Calculated properties

At the r²SCAN ΔSCF on HSE06 geometries level, a Hf atom (bonded to 4 O at 2.03 to 2.25 Å and 1 N at 2.21 Å; 1.1 Å into the amorphous HfO2 from the interface at the N face (000-1) of GaN) in a stack of HfO$_2$ film on the GaN(0001) substrate (remark: atoms' shifts narrowly missed their lab check; one small model of the interface; the frozen core made Hf's shifts 21% too large in test molecules) shows a core-level shift (CLS) of Hf 4f from its mean binding energy at interior sites of the amorphous HfO$_2$ of 0.37 eV.
At the r²SCAN ΔSCF level, V$_{O}$ in m-HfO$_2$ (charge 0, on the O site with 4 Hf at 2.14 to 2.25 Å, atom: Hf with 6 O at 2.04 to 2.23 Å, 2.1 Å from the defect) (remark: such values missed their lab check, which had only other elements; the frozen core may make Hf's shifts 10 to 20% too large) shows a Hf 4f BE shift vs. pristine crystal of -0.70 eV, an initial-state contribution to the Hf 4f core-level shift relative to the perfect crystal of -0.28 eV and a screening contribution to the Hf 4f binding-energy shift with respect to the pristine crystal of -0.42 eV.
According to PBEsol ΔSCF on HSE06 geometries, a Hf atom (bonded to 1 H at 2.00 Å and 7 O at 2.06 to 2.31 Å; bonded to the added H; 4.1 Å into the monoclinic HfO2 from the interface) at interstitial H (charge -1; 4.5 Å into the monoclinic HfO2 from the interface) in a stack of m-HfO$_2$(001) on a-SiO$_2$ (remark: atoms' shifts narrowly missed their lab check; one small model of the interface; the frozen core made Hf's shifts 21% too large in test molecules) has a Hf 4f BE shift vs. the mean BE inside defect-free m-HfO$_2$ of -0.50 eV, an initial-state contribution to the Hf 4f core-level shift relative to the average line inside defect-free monoclinic HfO$_2$ of -0.39 eV and a final-state relaxation contribution to the Hf 4f BE shift relative to the average for atoms inside pristine monoclinic HfO$_2$ of -0.11 eV.
According to PBEsol ΔSCF on HSE06 geometries, a Hf atom (bonded to 1 H at 1.98 Å and 6 O at 2.03 to 2.30 Å; bonded to the added H; 5.7 Å into the amorphous HfO2 from the interface) at interstitial H (charge -1; 4.2 Å into the amorphous HfO2 from the interface) in a stack of bilayer of a-HfO$_2$ on top of a-Al$_2$O$_3$ (remark: atoms' shifts narrowly missed their lab check; one small model of the interface; includes a wider rearrangement of the stack; the frozen core made Hf's shifts 21% too large in test molecules) has a Hf 4f BE shift vs. the same atom without the defect of -0.23 eV, an initial-state component of the Hf 4f CLS vs. the same atom in the defect-free cell of -0.13 eV and a final-state (screening) contribution to the Hf 4f binding energy shift relative to the same atom in the defect-free structure of -0.10 eV.
According to PBEsol ΔSCF on r²SCAN geometries, the V$_{O}$–Al$_{Hf}$ center in monoclinic ordered Hf$_{0.5}$Zr$_{0.5}$O$_2$ (space group Pc) (polar orthorhombic phase, Hf and Zr in alternate (001) planes, charge -1, on the O site with 2 Hf at 2.13 to 2.25 Å and 2 Zr at 2.13 to 2.26 Å, atom: Hf with 6 O at 2.05 to 2.23 Å, 2.1 Å from the defect) (remark: such values missed their lab check, which had only other elements; the frozen core may make Hf's shifts 10 to 20% too large) has a Hf 4f BE shift vs. pristine crystal of -0.99 eV.
According to PBEsol ΔSCF on r²SCAN geometries, a Hf atom (bonded to 6 O at 1.96 to 2.20 Å and 1 N at 2.57 Å; 2.1 Å from the defect's centre; 2.5 Å into the amorphous HfO2 from the electrode's outer plane) at an O vacancy (2.1 Å into the amorphous HfO2 from the electrode's outer plane) in a stack of amorphous HfO$_2$ sandwiched between TiN(001) electrodes with 5.2 additional O atoms/nm² (remark: atoms' shifts narrowly missed their lab check; one small model of the interface; the stack has a lower, rebuilt form; includes a wider rearrangement of the stack; atoms move off their sites; the frozen core made Hf's shifts 21% too large in test molecules) has a Hf 4f BE shift vs. the same atom without the defect of -0.23 eV, an initial-state component of the Hf 4f CLS vs. the same atom in the defect-free cell of -0.23 eV and a final-state (screening) contribution to the Hf 4f binding energy shift relative to the same atom in the defect-free structure of 0.00 eV.
At the r²SCAN ΔSCF on HSE06 geometries level, a Hf atom (bonded to 5 O at 1.99 to 2.25 Å and 1 N at 2.25 Å; bonded to the added N; 0.6 Å into the amorphous HfO2 from the interface) at an O vacancy with added NH (charge 0; 1.0 Å into the amorphous In2O3 from the interface) in a stack of amorphous HfO2 on amorphous In2O3 (remark: atoms' shifts narrowly missed their lab check; one small model of the interface; the frozen core made Hf's shifts 21% too large in test molecules) shows a Hf 4f BE shift vs. the same atom without the defect of 0.00 eV.
According to PBEsol ΔSCF on HSE06 geometries, a Hf atom (bonded to 5 O at 1.96 to 2.11 Å; 2.0 Å into the amorphous HfO2 from the interface) in a stack of HfO$_2$ film on the In-terminated InP(001) substrate (remark: atoms' shifts narrowly missed their lab check; one small model of the interface; the frozen core made Hf's shifts 21% too large in test molecules) has a core-level shift (CLS) of Hf 4f from its mean binding energy at interior sites of the amorphous HfO$_2$ of -0.28 eV, a Hf 4f binding energy shift without final-state screening, measured from the average line inside the amorphous HfO$_2$ of -0.23 eV and a total minus initial-state Hf 4f core-level shift (both relative to the mean line inside the amorphous HfO$_2$) of -0.05 eV.
At the HSE06 ΔSCF level, a Hf atom (bonded to 7 O at 2.02 to 2.79 Å; 4.2 Å into the amorphous HfO2 from the SiO2/HfO2 interface nearest the channel's upper face) in a stack of HfO2/SiO2 on Si(001) (model 2) (remark: atoms' shifts narrowly missed their lab check; one small model of the interface; a final state kept from drawing electrons into an empty level; the frozen core made Hf's shifts 21% too large in test molecules) shows a core-level shift (CLS) of Hf 4f from its mean binding energy at interior sites of the amorphous HfO$_2$ of 0.36 eV.
According to HSE06 ΔSCF on r²SCAN geometries, Hf on Si's site next to interstitial F in α-quartz SiO2 (space group P3221) (charge -1, atom: Hf with 4 O at 1.95 to 2.00 Å and 1 F at 2.00 Å, part of the defect) (remark: such values missed their lab check, which had only other elements; the frozen core may make Hf's shifts 10 to 20% too large) has a Hf 4f XPS chemical shift vs. Hf on the Si site (q = 0) of -1.38 eV.
According to HSE06 ΔSCF, a Hf atom (bonded to 5 O at 1.98 to 2.14 Å; 0.9 Å into the amorphous Hf0.5Zr0.5O2 from the interface) in a stack of bilayer of a-Hf$_{0.5}$Zr$_{0.5}$O$_2$ on top of a-SiO$_2$ (remark: atoms' shifts narrowly missed their lab check; one small model of the interface; the frozen core made Hf's shifts 21% too large in test molecules) has a core-level shift (CLS) of Hf 4f from its mean binding energy at interior sites of the amorphous Hf$_{0.5}$Zr$_{0.5}$O$_2$ of 0.20 eV.
At the r²SCAN ΔSCF on HSE06+D3(BJ) geometries level, a Hf atom (bonded to 6 O at 1.98 to 2.28 Å; 2.7 Å from the defect's centre; 2.3 Å into the amorphous HfO2 from the interface) at interstitial H (charge +1; 0.2 Å into the amorphous HfO2 from the interface) in a stack of amorphous HfO2 on monolayer MoS2 (remark: atoms' shifts narrowly missed their lab check; one small model of the interface; the frozen core made Hf's shifts 21% too large in test molecules) shows a Hf 4f chemical shift from the average binding energy in the bulk-like region of the amorphous HfO$_2$ in the absence of the defect of 0.37 eV.
At the HSE06 ΔSCF on HSE06+D3(BJ) geometries level, a Hf atom (bonded to 1 F at 1.91 Å and 7 O at 2.06 to 2.66 Å; bonded to the added F; 2.7 Å into the amorphous HfO2 from the interface) at an O dangling bond (backed by one Hf) with F in place of the O (charge 0; 1.3 Å into the amorphous HfO2 from the interface) in a stack of a-HfO$_2$/ML-WSe$_2$ (remark: atoms' shifts narrowly missed their lab check; one small model of the interface; the frozen core made Hf's shifts 21% too large in test molecules) shows a Hf 4f BE shift vs. the same atom without the defect of 0.35 eV.
According to HSE06 ΔSCF, a Hf atom (bonded to 5 O at 1.95 to 2.15 Å and 1 F at 2.17 Å; bonded to the added F; 1.5 Å into the amorphous HfO2 from the interface) at an O vacancy with added F (charge +1; 0.6 Å into the amorphous In3GaZn2O8 from the interface) in a stack of amorphous HfO2 on amorphous In3GaZn2O8 (remark: atoms' shifts narrowly missed their lab check; one small model of the interface; includes a wider rearrangement of the stack; the frozen core made Hf's shifts 21% too large in test molecules) has a Hf 4f BE shift vs. the same atom without the defect of 0.42 eV.
At the HSE06 ΔSCF on r²SCAN geometries level, the Zn$_{Ga}$–Hf$_{In}$ center in monoclinic InGaZnO$_4$ (space group P2/m) (Ga and Zn ordered in rows, charge 0, on the In site with 6 O at 2.17 to 2.23 Å, atom: Hf with 7 O at 2.07 to 2.35 Å, part of the defect) (remark: such values missed their lab check, which had only other elements; the frozen core may make Hf's shifts 10 to 20% too large) shows a Hf 4f XPS chemical shift vs. Hf on the Ga site (q = +1) of -0.12 eV.